Computed values

hydroxylated (101) face of α-cristobalite (SiO<sub>2</sub>) bearing 4.9 Q³ silanols per nm², etch step (*O)2Si(OH)2 + HF(g) → (*O)SiF(OH)2 + *OH (HF breaking the Si-O back bond; once the site has reacted with 1 H2O), 1.63 nm² cell / r²SCAN+rVV10 (remark: charges from the smooth valence density) / partial charge (Bader) on the reacting silicon at the transition state 3.24 e / partial charge (Bader) on the reacting oxygen at the transition state -1.56 e / partial charge (Bader) on the reacting fluorine at the transition state -0.80 e / partial charge (Bader) on the reacting hydrogen at the transition state 0.69 e
β-Si<sub>3</sub>N<sub>4</sub>(0001) covered with Cl (6.0 nm⁻²) and NH (6.0 nm⁻²), reaction aniline → NHPh* + H* (by N-H scission, opening one of the surface's Si-N bonds), 1.50 nm² cell / r²SCAN+rVV10 / Bader net atomic charge of the reacting Si at the saddle point 3.17 e / Bader net atomic charge of the reacting H at the saddle point 0.50 e
clean tungsten (110) surface, reaction SiMe3Cl → SiC3H9* + Cl* (SiMe3Cl = chlorotrimethylsilane), 1.13 nm² cell / r²SCAN+rVV10 / Bader net atomic charge of the reacting Si at the saddle point 2.66 e / Bader net atomic charge of the reacting Cl at the saddle point -0.75 e
H-covered 4H-SiC(0001) with one adatom bound to each topmost Si, etch step (*C)3SiH + H2O(g) → (*C)3Si(OH) + H2(g) (H2O replacing H), 0.98 nm² cell / r²SCAN+rVV10 (remark: on the hexagonally stacked one of this polytype's two terraces; charges from the smooth valence density) / partial charge (Bader) on the reacting silicon at the transition state 2.80 e / partial charge (Bader) on the reacting oxygen at the transition state -1.38 e